At the DFT-r2SCAN level, a (100)-oriented surface of Cr2 Cu1 Se4 (Fd$\bar{3}$m) (remark: on the CrSe2 side of (100), O next to Cr, H to Se) shows a dissociation barrier of adsorbed H$_2$O (r2SCAN) of 1.19 eV, a r²SCAN barrier height E$_b$ for dissociative chemisorption of gaseous H$_2$O of 0.36 eV, a H$_2$O dissociated-state energy with the fragments next to each other (r2SCAN meta-GGA) of 0.05 eV and a TS energy for H$_2$O bond scission calculated with the r2SCAN meta-GGA of 0.365 eV. According to DFT-r2SCAN, a (121)-oriented surface of Hf5 Mo1 Si4 (P4/m) (remark: on (121), next to Hf) has a dissociation barrier of adsorbed H$_2$O (r2SCAN) of 0.27 eV, a H$_2$O dissociated-state energy with the fragments next to each other (r2SCAN meta-GGA) of -3.13 eV and a TS energy for H$_2$O bond scission calculated with the r2SCAN meta-GGA of -1.116 eV. According to DFT-r2SCAN, a (010)-oriented surface of Cu1 S2 (Pnnm) (remark: on (010), next to S) has a dissociation barrier of adsorbed H$_2$O (r2SCAN) of 2.26 eV, a r²SCAN barrier height E$_b$ for dissociative chemisorption of gaseous H$_2$O of 1.90 eV, a H$_2$O dissociated-state energy with the fragments next to each other (r2SCAN meta-GGA) of 1.38 eV and a TS energy for H$_2$O bond scission calculated with the r2SCAN meta-GGA of 1.897 eV. According to DFT-r2SCAN, the (10-10) surface of Cr3GaC2 (P63/mmc) (remark: on (10−10), O next to Cr, H to Cr and Ga) has a dissociation barrier of adsorbed H$_2$O (r2SCAN) of 0.75 eV, a r²SCAN barrier height E$_b$ for dissociative chemisorption of gaseous H$_2$O of 0.09 eV, a H$_2$O dissociated-state energy with the fragments next to each other (r2SCAN meta-GGA) of -0.74 eV and a TS energy for H$_2$O bond scission calculated with the r2SCAN meta-GGA of 0.086 eV. At the DFT-r2SCAN level, the (101) surface of Nb2OsB2 (P4/mnc) (remark: on (101), O next to Nb, H to Nb and Os) shows a dissociation barrier of adsorbed H$_2$O (r2SCAN) of 0.37 eV, a H$_2$O dissociated-state energy with the fragments next to each other (r2SCAN meta-GGA) of -1.99 eV and a TS energy for H$_2$O bond scission calculated with the r2SCAN meta-GGA of -0.64 eV. According to DFT-r2SCAN, a (001)-oriented surface of As1 Sc3 Te3 (P2$_1$/m) (remark: on (001), O next to Sc, H to Sc and Te) has a dissociation barrier of adsorbed H$_2$O (r2SCAN) of 1.02 eV, a r²SCAN barrier height E$_b$ for dissociative chemisorption of gaseous H$_2$O of 0.13 eV, a H$_2$O dissociated-state energy with the fragments next to each other (r2SCAN meta-GGA) of -0.06 eV and a TS energy for H$_2$O bond scission calculated with the r2SCAN meta-GGA of 0.134 eV. At the DFT-r2SCAN level, a (111)-oriented surface of Ga1 Pt1 Sn1 (F$\bar{4}$3m) (remark: on the Ga side of (111), O next to Ga, H to Pt) shows a dissociation barrier of adsorbed H$_2$O (r2SCAN) of 0.65 eV, a r²SCAN barrier height E$_b$ for dissociative chemisorption of gaseous H$_2$O of 0.21 eV, a H$_2$O dissociated-state energy with the fragments next to each other (r2SCAN meta-GGA) of -0.48 eV and a TS energy for H$_2$O bond scission calculated with the r2SCAN meta-GGA of 0.206 eV. At the DFT-r2SCAN level, the (111) surface of Zr4Pt2N (Fd-3m) (remark: on the Zr3Pt side of (111), O next to Zr, H to Pt and Zr) shows a dissociation barrier of adsorbed H$_2$O (r2SCAN) of 0.25 eV, a H$_2$O dissociated-state energy with the fragments next to each other (r2SCAN meta-GGA) of -3.27 eV and a TS energy for H$_2$O bond scission calculated with the r2SCAN meta-GGA of -0.935 eV. At the DFT-r2SCAN level, a (111)-oriented surface of L12 Fe$_3$Ge (remark: on (111), next to Fe) shows a dissociation barrier of adsorbed H$_2$O (r2SCAN) of 0.78 eV, a r²SCAN barrier height E$_b$ for dissociative chemisorption of gaseous H$_2$O of 0.45 eV, a H$_2$O dissociated-state energy with the fragments next to each other (r2SCAN meta-GGA) of -1.31 eV and a TS energy for H$_2$O bond scission calculated with the r2SCAN meta-GGA of 0.448 eV.